Simulation summary

BSb3N (P321); DFT-PBEsol; volume 22.4 Å³/atom
Ba3SrAlAsO8 (Pc), temperature: 300; Boltzmann equation in PET-MAD, on a structure that the potential relaxed and DFT didn't; share of the lattice thermal conductivity that is tunnelling between modes at 300 K by the Boltzmann equation in a learned potential 37.29 %; share of the heat-carrying phonons' scattering that is by four-phonon collisions at 300 K by the Boltzmann equation in a learned potential 12.1 %; free path beyond which half of the heat is carried at 300 K by the Boltzmann equation in a learned potential 8.5 nm; lattice thermal conductivity along a at 300 K by the Boltzmann equation in a learned potential 0.91 W/(m K); lattice thermal conductivity along b at 300 K by the Boltzmann equation in a learned potential 1.14 W/(m K); lattice thermal conductivity along c at 300 K by the Boltzmann equation in a learned potential 0.83 W/(m K)
RhIrAl2 intermetallic (Fm-3m); DFT-r2SCAN; shear modulus 113 GPa; Young's modulus 293 GPa
cesium manganese hafnium oxide Cs6MnHfO6 (P21); r2SCAN+U (remark: the magnetic order is undecided); magnetic moment 0.00 μB/atom
LiNb3 intermetallic (P4/mmm); DFT-PBEsol; density 6.65 g/cm³; energy above competing phases 86 meV/atom; states at Fermi level 1.18 per eV per atom
chalcopyrite CuAlTe2, carriers: holes; PBEsol, with HSE06's band energies; hole mobility from full matrix elements, along the best axis 350 cm²/(V s); hole mobility in the basal plane, where the crystal is tetragonal, trigonal or hexagonal 270 cm²/(V s); hole mobility along c, where the crystal is tetragonal, trigonal or hexagonal 350 cm²/(V s); weighted hole mobility, the mobility times the density-of-states mass to the power 3/2 110 cm²/(V s); momentum relaxation time of holes 90 fs; size of the Seebeck coefficient with 10¹⁸ holes per cm³, by that model 390 μV/K
beryllium palladium selenide BePdSe2 (P-4m2), (101) slab; DFT-r2SCAN; surface energy 0.66 J/m2
Ti3Ru3AsP2 (P-6), (21-31) surface; r2SCAN+rVV10; surface energy 2.18 J/m2